First-principles data

We ran HSE06 on r2SCAN geometries on a single interstitial Ge atom in a-Zr2Al2O7 (charge +4, Fermi level at mid-gap, mean over cells' lowest sites) (remark: not checked against measurements; a learned potential made the glass) and found that its solution energy referenced to the isolated Ge atom is -3.33 eV.

We ran PBEsol on rescaled r2SCAN geometries on the bound Ar–vacancy pair, with the vacancy on the Ti site, in Ti5Si3 (P6_3/mcm, #193) (the lowest of the inequivalent Ti sites, Ar next to 5 Ti and 3 Si, including the vacancy's formation, Ar taken from Ar gas, removed Ti referred to the pure element) (remark: not checked against measurements) and found that its solution energy E_sol excluding zero-point energy is 6.64 eV and its energy of solution corrected for zero-point vibrations using r2SCAN frequencies is 6.67 eV.

When a substitutional Ti impurity at the Mo site in AlMo3 (Pm-3n, #223) is calculated with optB86b-vdW on r2SCAN geometries (remark: not checked against measurements), the defect formation energy of dissolved Ti, chemical potentials fixed by bulk Ti and bulk Mo is -0.42 eV.

When a substitutional Sn impurity at the B site in TiB2 (P6/mmm, #191) (rich limits set by the pure elements or spontaneous vacancies, ignoring other compounds) is calculated with RPBE on r2SCAN geometries (remark: not checked against measurements; may not be converged with the cell's size), the solution energy of Sn under Ti-rich conditions, relative to bulk Sn is 7.18 eV and the solution energy of Sn under B-rich conditions, relative to bulk Sn is 8.73 eV.

When substitutional K in Au (Fm-3m, #225) is calculated with PBEsol on r2SCAN geometries (remark: not checked against measurements), the solution energy of K relative to bulk K is 0.89 eV.

We ran RPBE on r2SCAN geometries on a substitutional Na impurity at the Ta site in TaN (P-6m2, #187) (remark: not checked against measurements; a structure wasn't relaxed in its final electronic state) and found that its defect formation energy of dissolved Na, chemical potentials fixed by bulk Na and bulk Ta is 3.62 eV.

We ran r2SCAN+rVV10 on r2SCAN geometries on a single interstitial La atom in a-MgAl2O4 (charge +1, Fermi level at mid-gap, mean over cells' lowest sites) (remark: not checked against measurements; a learned potential made the glass; charge or spin leaves the guest in some cells) and found that its solution energy referenced to bulk La is -1.09 eV and its solution energy referenced to the isolated La atom is -5.31 eV.

When an extra Au atom in organosilicate glass (SiCOH) with one methyl group to each Si (charge +2, Fermi level at mid-gap, mean over cells' lowest sites) is calculated with r2SCAN (remark: not checked against measurements; the glass is a bond-switching model), the solution energy referenced to bulk Au is 7.07 eV and the solution energy referenced to the isolated Au atom is 3.64 eV.

We ran r2SCAN+rVV10 on rescaled r2SCAN geometries on a F interstitial defect in Hf (P6_3/mmc, #194) (most stable site, F next to 6 Hf, F taken from HF with release of H2) (remark: not checked against measurements) and found that its solution energy E_sol excluding zero-point energy is -1.20 eV and its energy of solution corrected for zero-point vibrations using r2SCAN frequencies is -1.27 eV.

We ran r2SCAN+rVV10 on rescaled r2SCAN geometries on an I interstitial defect in RuSi (Pm-3m, #221) (most stable site, I takes a site of Si and pushes that atom out, I next to 8 Ru and 7 Si, host Si displaced off the lattice sites, I taken from I2 gas) (remark: not checked against measurements; the small cell strains the interstitial, raising its energy) and found that its solution energy E_sol excluding zero-point energy is 12.38 eV and its energy of solution corrected for zero-point vibrations using r2SCAN frequencies is 12.40 eV.

When a substitutional Sc impurity at the Mo site in MoP (P-6m2, #187) (rich limits set by the pure elements or spontaneous vacancies, ignoring other compounds) is calculated with RPBE on r2SCAN geometries (remark: not checked against measurements), the solution energy of Sc under Mo-rich conditions, relative to bulk Sc is -0.52 eV and the solution energy of Sc under P-rich conditions, relative to bulk Sc is -1.77 eV.

When a substitutional Pt impurity at the O site in IrO2 (P4_2/mnm, #136) is calculated with RPBE on r2SCAN geometries (remark: not checked against measurements), the E_sol(Pt) vs. bulk Pt and O2 is 5.96 eV.

When Mn on N's site in NbN (P-6m2) is calculated with optB86b-vdW on r2SCAN geometries (remark: not checked against measurements), the E_sol(Mn) vs. bulk Mn and N2 is 7.23 eV.

We ran RPBE on r2SCAN geometries on a substitutional K impurity at the Si site in NbSi2 (P6_222, #180) (remark: not checked against measurements) and found that its defect formation energy of dissolved K, chemical potentials fixed by bulk K and bulk Si is 6.46 eV.

We ran r2SCAN on Be interstitial in carbon-doped oxide (SiCOH) with CH3:Si = 2:3 (charge 0, mean over cells' lowest sites) (remark: not checked against measurements; the glass is a bond-switching model) and found that its solution energy referenced to bulk Be is 0.87 eV and its solution energy referenced to the isolated Be atom is -2.92 eV.

We ran r2SCAN on interstitial Ni in Si-rich a-SiN:H (13 at.% H) (charge +1, Fermi level at mid-gap, mean over cells' lowest sites) (remark: not checked against measurements; the glass is a bond-switching model; the glass settled further in some cells) and found that its solution energy referenced to bulk Ni is 1.66 eV and its solution energy referenced to the isolated Ni atom is -2.93 eV.